DFT results

Cr3BO6 (space group Pnma) by DFT-HSE06 → theoretical minimum direct band gap 4.26 eV
hexahydroborite (Ca[B(OH)4]2·2H2O) by DFT-HSE06 → theoretical minimum direct band gap 7.52 eV
CuAlSnSe4 (space group I-4) by DFT-HSE06 → theoretical minimum direct band gap 1.63 eV
HgSO4·H2O (space group Pna21) by DFT-HSE06 → theoretical minimum direct band gap 3.84 eV
Suzuki-type Li6MgBr8 (space group Fm-3m) by DFT-HSE06 → theoretical minimum direct band gap 6.01 eV, theoretical band gap including spin-orbit coupling 5.82 eV
Ba2Sr(AsO4)2 (space group R-3m) by DFT-HSE06 → theoretical minimum direct band gap 6.46 eV
antifluorite Rb2O by DFT-HSE06 → theoretical minimum direct band gap 3.36 eV, theoretical band gap including spin-orbit coupling 2.68 eV
FeV2O6 (space group C2/c) by r2SCAN+U → theoretical minimum direct band gap 1.36 eV
CsNaSe (space group P4/nmm) by DFT-HSE06 → theoretical minimum direct band gap 3.22 eV
pyrite-type ZnSe2 by DFT-HSE06 → theoretical minimum direct band gap 2.00 eV, theoretical band gap including spin-orbit coupling 1.64 eV
Cu2CdSiTe2S2 (space group C2) by DFT-HSE06 → theoretical minimum direct band gap 1.66 eV, theoretical band gap including spin-orbit coupling 1.59 eV
CaBeAsF (space group P4/nmm) by DFT-HSE06 → theoretical minimum direct band gap 1.81 eV
Sr3MnTiO7 (space group Cmcm) by DFT-HSE06 → theoretical minimum direct band gap 3.14 eV
RbSc5S8 (space group C2/m) by DFT-HSE06 → theoretical minimum direct band gap 2.70 eV
chalcopyrite CuAlS2 by DFT-HSE06 → theoretical minimum direct band gap 3.14 eV [measured: band gap 3.5 eV (chalcopyrite, direct)]
HgCd3Se4 (space group P-43m) by DFT-HSE06 → theoretical minimum direct band gap 1.06 eV, theoretical band gap including spin-orbit coupling 0.93 eV
Ac3CoO6 (space group Cmc2_1) by DFT-HSE06 → theoretical minimum direct band gap 3.26 eV
Ba3Bi2O8 (space group R-3m) by DFT-HSE06 → theoretical minimum direct band gap 2.94 eV
Ti2Sn3O10 (space group P-42_1m) by DFT-HSE06 → theoretical minimum direct band gap 3.46 eV, theoretical density 5.98 g/cc, decomposition energy ΔE_d (compound minus competing phases) 31 meV/atom
Na2BaSiS4 (space group I-42m) by DFT-HSE06 → theoretical minimum direct band gap 3.97 eV
Ag3ZrF7 (space group Cm) by DFT-r2SCAN → theoretical minimum direct band gap 2.12 eV
K2Al2O(OH)6 (space group Aea2) by DFT-HSE06 → theoretical minimum direct band gap 6.40 eV
CdBe2Se3 (space group Fdd2) by DFT-HSE06 → theoretical minimum direct band gap 3.39 eV
In3VO6 (space group R-3) by r2SCAN+U → theoretical minimum direct band gap 0.74 eV
Cu2CdSiTe2Se2 (space group C2) by DFT-HSE06 → theoretical minimum direct band gap 1.32 eV, theoretical band gap including spin-orbit coupling 1.21 eV
NaSCN (space group Pnma) by DFT-HSE06 → theoretical minimum direct band gap 5.44 eV
Cu(H2PO2)2 (space group Pbca) by DFT-HSE06 → theoretical minimum direct band gap 4.31 eV
rock-salt CaS (space group Fm-3m) by DFT-HSE06 → theoretical minimum direct band gap 4.30 eV [measured: smallest direct gap 5.3 eV]
Ba3Ga4O9 (space group P-1) by DFT-HSE06 → theoretical minimum direct band gap 4.74 eV
BiScO4 (space group Cmmm) by DFT-HSE06 → theoretical minimum direct band gap 1.75 eV
CaBeSi2Sb4 (space group I-4) by DFT-HSE06 → theoretical minimum direct band gap 0.91 eV
spinel Na2WO4 by DFT-HSE06 → theoretical minimum direct band gap 6.76 eV